Calculations on F on O's site next to Sn on Hf's site in monoclinic HfO2 [P21/c] (charge 0, spin 1/2, on the O site with 3 Hf at a mean 2.08 Å, about C1 symmetry, nucleus: Hf with 7 O at 2.01 to 2.29 Å, 3.84 Å from the atom with the most spin) with PBEsol on HSE06 geometries (remark: this charge is never the stable one) yield a Voronoi spin population of the atom of 0.007 electrons.

With DD-PBE0 on HSE06 geometries, we obtain for Pt_Si in β-silicon carbide (3C polytype, charge -1, spin 3/2, about Td symmetry, nucleus: Si with 4 C at 1.87 to 1.89 Å, 6.17 Å from the atom with the most spin, mean of 12 alike) a Voronoi spin population of the atom of 0.005 electrons.